DFT results

## an adlayer of atomic N on Si-terminated NbSi2(10-12), 1.53 nm² cell
rev-vdW-DF2 results
remark: not checked against measurements
integral formation energy per adsorbate at 0.7 nm⁻², referred to gaseous N2: -1.24 eV

## bare W(110) surface, reaction MoOF4 → MoF4* + O* at a full inhibitor layer of acetic acid (bound by AcOH → C2H3O2* + ½ H2; 7.4 per nm²), less one molecule per cell,, 1.48 nm² cell
optB88-vdW//r2SCAN+rVV10 results
remark: not checked against measurements; the inhibitors move aside, over an unknown barrier
E_TS − E(separated reactants): -1.22 eV
E_TS − E_IS, with the adsorbed state as initial state (IS): 0.02 eV
change in transition-state energy due to the inhibitor (inhibited − uninhibited, most favorable site on each): 2.41 eV
ΔE_rxn (separated reactants → adsorbed products): -1.59 eV

## Al(N(CH3)2)(CH3)2 adsorbed on Mo(321)
r2SCAN+rVV10//rev-vdW-DF2 results
remark: the same calculation in rev-vdW-DF2 missed its lab check on binding energies; some starts fell apart, so it may be short-lived
adsorption Gibbs free energy ΔG_ads(T, p) at T = 200 °C and p = 10 Pa, harmonic approximation: -1.95 eV
adsorption Gibbs free energy ΔG_ads(T, p) at T = 300 °C and p = 10 Pa, harmonic approximation: -1.64 eV
adsorption Gibbs free energy ΔG_ads(T, p) at T = 400 °C and p = 10 Pa, harmonic approximation: -1.33 eV

## C_i (intralayer) in free-standing monolayer 2H-MoSe2
dielectric-dependent range-separated hybrid r2SCAN results
remark: such values missed their lab check
charge-state transition level (+/2+) referenced to the VBM: -0.09 eV
charge-state transition level (+/2+) under the CBM: 2.52 eV
vacuum-aligned ε(+2/+1): -6.07 eV

## elementary step CHC(C)O* → CCO* + CH* on Rh(211) at an O precoverage of 16.9 nm⁻², 1.07 nm² cell
RPBE//rev-vdW-DF2 results
remark: the layer has a lower arrangement that the search missed; the surface itself rearranges; the layer rearranges into a higher form than its reference, and a lower one may exist; may include a further rebuilding of the surface; the layer is metastable
transition-state energy relative to that on the clean surface, both referenced to the gas phase: 2.67 eV

## fragmentation of surface-bound Mo(NH2)I2 into surface-bound MoI2 and NH2 on the (001) face of beta-Mo2N terminated by molybdenum and nitrogen
RPBE//rev-vdW-DF2 results
remark: this method puts whole depositions too far uphill; the program warned about an electronic state
reaction energy E_rxn, non-interacting separate adsorbates: 0.28 eV

## beta-silicon nitride (space group P6_3/m, hexagonal), N_Si, charge 0, spin 1/2, about C1 symmetry, nucleus: Si with 4 N at 1.71 to 1.85 Å, 2.99 Å from the atom with the most spin
DD-PBE0 on HSE06 geometries results
spin-up minus spin-down electron count in the atom's Voronoi cell: 0.010 electrons

## atomic H adsorbed on the clean InAs(110) surface, coverage 0.64 per nm²
HSE06-D3//r2SCAN+rVV10 results
remark: the same calculation in r2SCAN+rVV10 missed its lab check
adsorption energy (negative if bound): -1.72 eV
binding energy relative to ½ H2 (negative = more stable than ½ H2): 0.55 eV

## a-SiO2 (4.1 OH/nm²), tetrakis(tert-butoxo)hafnium adsorbed on a full inhibitor layer of acetic acid (bound by AcOH + OH* → C2H3O2* + H2O; 3.4 per nm²), 1.45 nm² cell, gas at 10 Pa
transition-state theory on ωB97M-V//r2SCAN+rVV10 results
remark: not checked against measurements; one patch of a glass that a learned potential made; the slab has a lower form; with estimated vibrations
base-10 logarithm of the equilibrium fractional coverage of the intact adsorbate at 250 °C, without reactions: -6.3

## gas-phase reaction SiMe3(NHEt) → SiMe3 + NHEt
a collision-limit estimate on ωB97M(2)//PBE0-D3(BJ) results
remark: not checked against measurements
upper-limit estimate of log10(k_∞ / s⁻¹) at T = 200 °C: -28.4
upper-limit estimate of log10(k_∞ / s⁻¹) at T = 300 °C: -20.1
upper-limit estimate of log10(k_∞ / s⁻¹) at T = 400 °C: -14.3

## indium gallium zinc oxide (ZnInGaO4) (space group R3m, rhombohedral), Se_O, on the 3a site with 1 Ga + 3 Zn neighbours at a mean 1.98 Å, in the growth that favours it most, with chemical potentials relative to the elements of 0 eV for Se and -1.58 eV for O
r2SCAN with HSE06 band edges results
remark: a lower state may be missing; not checked against measurements
defect formation energy at the valence band maximum (q = +2): -0.15 eV
defect formation energy at the valence band maximum (q = +1): 0.80 eV
defect formation energy at the valence band maximum (q = 0): 2.01 eV
formation energy with the Fermi level at midgap: 2.01 eV

## hydrogen-passivated Si0.5Ge0.5(100)-(2×1) surface with a single H on every dimer atom, reaction Si-H* + SiMe3(NMe2) → Si-NMe2* + SiHMe3 (SiMe3(NMe2) = (dimethylamino)trimethylsilane), 1.22 nm² cell, gas at 10 Pa
transition-state theory on r2SCAN+rVV10 results
remark: this method missed its lab check on sticking probabilities; one random arrangement of the alloy; with estimated vibrations
log10 of the net rate per site in s⁻¹ at 150 °C, ignoring competing reactions: -13.2
log10 of the net rate per site in s⁻¹ at 250 °C, ignoring competing reactions: -11.0
log10 of the net rate per site in s⁻¹ at 350 °C, ignoring competing reactions: -9.5
log10 of the net rate per site in s⁻¹ at 450 °C, ignoring competing reactions: -8.4

## free-standing (110) slab of tetragonal (P42/nmc) HfO2 with 4 cation layers, indexed on a 3.6 × 3.6 × 5.2 Å cell, with 2 × (O replaced by 2 F) on each face per 26 Å² cell
r2SCAN on r2SCAN+rVV10 geometries results
remark: not checked against measurements; the film left that phase as it relaxed, and what it became depends on the search; the bare film was held to its symmetry
E_sub per substitution of 2 F for one O on the pristine slab, using HF and producing H2O (negative when energetically favoured): -3.266 eV

## zinc-blende boron arsenide, W_B, charge -1, W relaxed off the site, like an interstitial beside a vacancy
DFT (PBEsol) results
remark: rough, as its electronic state depends on the k-points; sensitive to a small gap between the defect's levels
on-site force constant of W along the softest direction: 27.2 eV/Å²
intermediate principal on-site spring constant k_mid of tungsten: 27.9 eV/Å²
on-site force constant of W along the stiffest direction: 30.2 eV/Å²

## bare (010) surface of NiSi (space group Pnma, b < a and b < c), Cl atom (in ClH2Si; bonded to Si, and to Ni of the surface) of reacted SiH2Cl2 (split into ClH2Si (on Ni and Si) and Cl (on Si)), coverage 0.89 per nm²
r2SCAN ΔSCF on r2SCAN+rVV10 geometries results
remark: not checked against measurements; the thin slab distorts; the surface is metastable, as it has a lower form; other products may be lower
Cl 2p3/2 core-level shift (CLS) from Cl bound to Si in gas-phase SiH2Cl2 after conversion to the vacuum scale by adding the adsorbate-free surface's work function: -2.28 eV
Cl 2p3/2 CLS in the initial-state approximation, relative to Cl bonded to Si in gas-phase SiH2Cl2, after addition of the adsorbate-free slab's work function: 0.33 eV
final-state component ΔE_final of the Cl 2p3/2 shift from Cl bonded to Si in SiH2Cl2 gas, after addition of the work function of the surface without adsorbate: -2.61 eV

## gas-phase ligand-exchange reaction RuF5 + Zn(C2H5)2 → Ru(C2H5)F4 + Zn(C2H5)F
CCSD(T)//ωB97X-D3(BJ) results
remark: not checked against measurements
enthalpy change from reactants to products at 298 K: -256.9 kJ mol⁻¹

## gaseous 1-methylcyclopentadiene (MeCpH), C atom (bonded to H and 2 C; C-C 1.35 to 1.46 Å; the higher in binding energy of 2 such), isolated molecule
RPBE ΔSCF on r2SCAN+rVV10 geometries results
C 1s core-electron binding energy (CEBE) relative to vacuum after calibration to a single measured line: 290.06 eV
C 1s chemical shift referenced to the carbon atom bonded to 4 H in the free CH4 molecule: -0.78 eV

## zinc-blende aluminum phosphide, As_P, neutral, 1e20 defects/cm³
r2SCAN + T-matrix and Boltzmann transport results
remark: this method missed its lab check
average phonon-defect relaxation rate 1/τ at 1 THz, mass mismatch only: 0.096 ns⁻¹
average phonon-defect relaxation rate 1/τ at 1.5 THz, mass mismatch only: 0.60 ns⁻¹
average phonon-defect relaxation rate 1/τ at 2 THz, mass mismatch only: 2.6 ns⁻¹
average phonon-defect relaxation rate 1/τ at 3 THz, mass mismatch only: 43 ns⁻¹
average phonon-defect relaxation rate 1/τ at 4 THz, mass mismatch only: 60 ns⁻¹
average phonon-defect relaxation rate 1/τ at 6 THz, mass mismatch only: 30 ns⁻¹

## gaseous TeOF, name: fluorooxotellurium
ωB97X-D3(BJ) results
charge on the Te atom from Hirshfeld population analysis (HPA): 0.58 e
charge on the O atom from Hirshfeld population analysis (HPA): -0.35 e
charge on the F atom from Hirshfeld population analysis (HPA): -0.23 e
Hirshfeld ρ_s(Te): 0.60
Hirshfeld ρ_s(O): 0.36
Hirshfeld ρ_s(F): 0.04

## amorphous In2O3, O atom (bonded to 4 In; 3.12 Å from the defect) at an O vacancy (charge +2; the missing O was bonded to 3 In; nearest metals In at 2.4 Å, In at 2.6 Å, In at 2.8 Å, In at 3.8 Å and In at 3.9 Å)
DFT (r2SCAN) results
remark: such values missed their lab check; a learned potential made the glass
nuclear quadrupole coupling constant C_Q of ¹⁷O: -3.83 MHz
EFG asymmetry parameter η: 0.62

## two-atom system of uncharged B and Y in free space, lowest electronic state found, relative to the separate atoms
scalar-relativistic PBE0 results
remark: not checked against measurements
pair interaction energy at an interatomic distance of 1.5 Å: 2.484 eV
pair interaction energy at an interatomic distance of 1.6 Å: 0.906 eV
pair interaction energy at an interatomic distance of 1.8 Å: -0.885 eV
pair interaction energy at an interatomic distance of 2 Å: -2.233 eV

## free-standing (11-20) film of 4 cation layers cut from hexagonal (P-3m1) La2O3, indexed on a 3.9 × 3.9 × 6.1 Å cell, bare
LDA on r2SCAN+rVV10 geometries results
remark: not checked against measurements
surface energy γ (mean of both faces): 1.20 J/m²
energy relative to the bulk hexagonal (P-3m1) phase: 772.5 meV per cation
absolute vacuum-level difference between the two surfaces: 0.00 eV

## SiO2 on (001) silicon (model 2), O atom (bonded to 2 Si at 1.60 to 1.74 Å with an angle of 120°; 2.3 Å from the defect's centre; 0.6 Å into the amorphous SiO2 from the interface) at interstitial H (charge -1; at the interface) in a stack
r2SCAN ΔSCF on HSE06 geometries results
remark: atoms' shifts narrowly missed their lab check; one small model of the interface
E_B − ⟨E_B⟩ for O 1s (average taken inside the amorphous SiO2 without the defect): -2.16 eV

## N on O's site in amorphous In-Ga oxide (In:Ga = 1:1), at an O site originally bonded to Ga at 1.82 Å, Ga at 2.01 Å, In at 2.16 Å, In at 2.20 Å
HSE06 (relaxed in HSE06) results
remark: a learned potential made the glass; not checked against measurements, and a related check on crystals missed; one site in one model
charge-state transition level (0/+) under the CBM: -0.39 eV
charge-state transition level (0/+) referenced to the VBM: 3.02 eV